| Formula | Space group | System | Functional | Remark | Result |
|---|---|---|---|---|---|
| fluorite-type PtGa2 | - | - | r2SCAN + spin-orbit coupling + Boltzmann transport | the same calculation in r2SCAN missed its lab check; the phonons aren't converged | electron mean free path λ at 295 K, from the ρλ product and the phonon-limited resistivity 7.28 nm; λ_e (current-weighted, T = 295 K) 7.66 nm |
| MgAu2Ga | P63/mmc | - | PBEsol + Boltzmann transport | the same calculation in r2SCAN missed its lab check | electron mean free path in the a direction at 295 K, as the ρλ product over the electron-phonon resistivity 17.5 nm; λ_c at 295 K, electron mean free path from (ρλ)_c/ρ_ph,c 13.7 nm; current-weighted average electronic mean free path in the a direction at 295 K 18.3 nm; c-axis electron mean free path at 295 K (current-weighted average) 14.6 nm |
| CrB-type ZrSi | - | - | PBEsol + Boltzmann transport | the same calculation in r2SCAN missed its lab check | electron mean free path in the a direction at 295 K, as the ρλ product over the electron-phonon resistivity 19.6 nm; electron mean free path λ along b at 295 K, from the ρλ product and the phonon-limited resistivity 18.0 nm; λ_c at 295 K, electron mean free path from (ρλ)_c/ρ_ph,c 20.4 nm; current-weighted average electronic mean free path in the a direction at 295 K 21.8 nm; current-weighted electron mean free path along the b axis at 295 K 19.2 nm; c-axis electron mean free path at 295 K (current-weighted average) 22.0 nm |
| CaPt5 | P6/mmm | - | r2SCAN + Boltzmann transport | this method missed its lab check | electron mean free path in the a direction at 295 K, as the ρλ product over the electron-phonon resistivity 6.96 nm; λ_c at 295 K, electron mean free path from (ρλ)_c/ρ_ph,c 6.35 nm; current-weighted average electronic mean free path in the a direction at 295 K 7.76 nm; c-axis electron mean free path at 295 K (current-weighted average) 7.02 nm |
| L12 ScIr3 | Pm-3m, no. 221 | - | r2SCAN + Boltzmann transport | this method missed its lab check; the mean free path is too short for Boltzmann transport to be reliable | electron mean free path λ at 295 K, from the ρλ product and the phonon-limited resistivity 2.95 nm; λ_e (current-weighted, T = 295 K) 3.74 nm |
| Ru | - | - | r2SCAN + spin-orbit coupling + Boltzmann transport | - | electron mean free path in the a direction at 295 K, as the ρλ product over the electron-phonon resistivity 7.21 nm; λ_c at 295 K, electron mean free path from (ρλ)_c/ρ_ph,c 6.96 nm; current-weighted average electronic mean free path in the a direction at 295 K 8.75 nm; c-axis electron mean free path at 295 K (current-weighted average) 8.42 nm |
| L12 Al3Sc | - | - | RPBE + Boltzmann transport | the same calculation in r2SCAN missed its lab check | electron mean free path λ at 295 K, from the ρλ product and the phonon-limited resistivity 18.4 nm; λ_e (current-weighted, T = 295 K) 20.0 nm |
| D022 Al3Nb | - | Strukturbericht D0_22 | PBEsol + Boltzmann transport | the same calculation in r2SCAN missed its lab check | electron mean free path in the a direction at 295 K, as the ρλ product over the electron-phonon resistivity 33.9 nm; λ_c at 295 K, electron mean free path from (ρλ)_c/ρ_ph,c 29.3 nm; current-weighted average electronic mean free path in the a direction at 295 K 42.3 nm; c-axis electron mean free path at 295 K (current-weighted average) 42.6 nm |
| rock-salt SnAs | Fm-3m, no. 225 | - | RPBE + Boltzmann transport | the same calculation in r2SCAN missed its lab check; the phonons aren't converged | electron mean free path λ at 295 K, from the ρλ product and the phonon-limited resistivity 8.58 nm; λ_e (current-weighted, T = 295 K) 8.71 nm |
| LaPd2Si2 | I4/mmm | - | PBEsol + Boltzmann transport | the same calculation in r2SCAN missed its lab check | electron mean free path in the a direction at 295 K, as the ρλ product over the electron-phonon resistivity 5.51 nm; λ_c at 295 K, electron mean free path from (ρλ)_c/ρ_ph,c 7.58 nm; current-weighted average electronic mean free path in the a direction at 295 K 6.86 nm; c-axis electron mean free path at 295 K (current-weighted average) 8.33 nm |
| SrNi3Ge2 | P63/mmc | - | r2SCAN + Boltzmann transport | this method missed its lab check | electron mean free path in the a direction at 295 K, as the ρλ product over the electron-phonon resistivity 10.8 nm; λ_c at 295 K, electron mean free path from (ρλ)_c/ρ_ph,c 5.99 nm; current-weighted average electronic mean free path in the a direction at 295 K 11.2 nm; c-axis electron mean free path at 295 K (current-weighted average) 8.30 nm |
| B19 WIr | Pmma | - | PBEsol + Boltzmann transport | the same calculation in r2SCAN missed its lab check | electron mean free path in the a direction at 295 K, as the ρλ product over the electron-phonon resistivity 6.82 nm; electron mean free path λ along b at 295 K, from the ρλ product and the phonon-limited resistivity 6.87 nm; λ_c at 295 K, electron mean free path from (ρλ)_c/ρ_ph,c 8.76 nm; current-weighted average electronic mean free path in the a direction at 295 K 8.17 nm; current-weighted electron mean free path along the b axis at 295 K 8.01 nm; c-axis electron mean free path at 295 K (current-weighted average) 9.70 nm |
| Pt2Mo-type VNi2 | - | - | r2SCAN + Boltzmann transport | this method missed its lab check | electron mean free path in the a direction at 295 K, as the ρλ product over the electron-phonon resistivity 4.47 nm; electron mean free path λ along b at 295 K, from the ρλ product and the phonon-limited resistivity 5.00 nm; λ_c at 295 K, electron mean free path from (ρλ)_c/ρ_ph,c 4.70 nm; current-weighted average electronic mean free path in the a direction at 295 K 6.14 nm; current-weighted electron mean free path along the b axis at 295 K 5.50 nm; c-axis electron mean free path at 295 K (current-weighted average) 5.51 nm |
| tetragonal LuNi2Si2 | I4/mmm, no. 139 | - | PBEsol + Boltzmann transport | the same calculation in r2SCAN missed its lab check | electron mean free path in the a direction at 295 K, as the ρλ product over the electron-phonon resistivity 5.69 nm; λ_c at 295 K, electron mean free path from (ρλ)_c/ρ_ph,c 6.46 nm; current-weighted average electronic mean free path in the a direction at 295 K 6.76 nm; c-axis electron mean free path at 295 K (current-weighted average) 7.38 nm |
| L10 CuAu | P4/mmm | - | RPBE + Boltzmann transport | the same calculation in r2SCAN missed its lab check; the lattice has imaginary phonons at 295 K in one or more functionals | electron mean free path in the a direction at 295 K, as the ρλ product over the electron-phonon resistivity 24.0 nm; λ_c at 295 K, electron mean free path from (ρλ)_c/ρ_ph,c 26.0 nm; current-weighted average electronic mean free path in the a direction at 295 K 25.7 nm; c-axis electron mean free path at 295 K (current-weighted average) 27.1 nm |
| B2 RuAl | Pm-3m | - | RPBE + Boltzmann transport | the same calculation in r2SCAN missed its lab check | electron mean free path λ at 295 K, from the ρλ product and the phonon-limited resistivity 7.88 nm; λ_e (current-weighted, T = 295 K) 8.46 nm |